Formula; Space group; System; Method; Remark; Result
adlayer of EtCp on Ni/Si-terminated NiSi(010) (axes b < a < c); -; slab area 1.16 × 10⁻¹⁴ cm² per cell; rev-vdW-DF2; -; "work function Φ at 3.5 nm⁻² 3.75 eV; mean Bader charge per adsorbate at 3.5 per nm² -1.31 e; work function Φ at 4.3 nm⁻² 3.63 eV; mean Bader charge per adsorbate at 4.3 per nm² -0.99 e"
pseudomorphic Ti on TiN(111) with a full monolayer of O on the next N sites; -; 1 ML; r2SCAN+rVV10; an idealized termination; "work function 4.38 eV; closest film–substrate contact to O, first film layer 2.16 Å; top-layer spin magnetic moment per atom (Hirshfeld, absolute value) 0.91 Bohr magnetons; d-band center of the top layer relative to the Fermi level 0.78 eV"
epitaxial Ag strained to the in-plane lattice of Ta(110); -; 3 monolayers; r2SCAN+rVV10; -; "work function 4.39 eV; closest film–substrate contact to Ta, first film layer 2.86 Å; mean Bader charge per first-layer atom -0.28 e; top-layer spin magnetic moment per atom (Hirshfeld, absolute value) 0.00 Bohr magnetons; d-band center of the top layer relative to the Fermi level -4.31 eV"
Cu; Fm-3m; free-standing (100) nanofilm (thickness 1.07 nm), 6 atomic layers thick, top surface covered by an ordered fluorine overlayer at 7.8 atoms nm⁻²; PBEsol on rescaled r2SCAN geometries; this method missed its lab check on elements' work functions; WF (avg. of top and bottom faces) 5.59 eV
an adlayer of CH3C on Mo(321); -; 1.11 nm² cell; rev-vdW-DF2; -; "work function Φ at 9.9 nm⁻² 3.48 eV; mean Bader charge per adsorbate at 9.9 per nm² -0.85 e; work function Φ at 10.8 nm⁻² 3.42 eV; mean Bader charge per adsorbate at 10.8 per nm² -0.85 e"
W; Im-3m; freestanding [110]-oriented nanowire, 0.8 nm in diameter,, 14-atom repeat unit; PBEsol on rescaled r2SCAN geometries; this method missed its lab check on elements' work functions; work function 4.05 eV
Ir; Fm-3m; free-standing (110) nanofilm (thickness 0.68 nm), 5 atomic layers thick, top surface covered by an ordered nitrogen overlayer at 9.5 atoms nm⁻²; PBEsol on rescaled r2SCAN geometries; this method missed its lab check on elements' work functions; WF (avg. of top and bottom faces) 5.16 eV
pristine (100) surface of TiN; -; full inhibitor layer of methanesulfonic acid (bound by MeSO3H → CH3SO3* + ½ H2), 1.78 nm² periodic slab, molecular surface concentration 5.6 nm⁻²; r2SCAN+rVV10; -; work function 4.00 eV
RuSi; Pm-3m; free-standing (100) nanofilm (thickness 0.73 nm), 5-atomic-layer slab with two Si-terminated surfaces; RPBE on rescaled r2SCAN geometries; this method missed its lab check on elements' work functions; work function 4.99 eV
MoP; P-6m2; free-standing 1.11 nm thick (0001) film, 7 atomic layers, both faces Mo-terminated, with 5.5 O atoms/nm² adsorbed in an ordered layer on the top face; PBEsol on rescaled r2SCAN geometries; this method missed its lab check on elements' work functions; WF (avg. of top and bottom faces) 4.51 eV
OH/θ-CuAl2(001), Al-terminated surface; -; slab area 1.46 × 10⁻¹⁴ cm² per cell; rev-vdW-DF2; "the surface itself rearranges; lies above a mixture of thinner and denser layers in rev-vdW-DF2"; "work function Φ at 5.5 nm⁻² 3.45 eV; work function Φ at 8.2 nm⁻² 3.09 eV; mean Bader charge per adsorbate at 8.2 per nm² -0.91 e"
IrAl; Pm-3m; freestanding [100]-oriented nanowire, 0.48 nm in diameter,, modeled as a periodic Al2Ir2 cell of 4 atoms; RPBE on rescaled r2SCAN geometries; this method missed its lab check on elements' work functions; work function 4.08 eV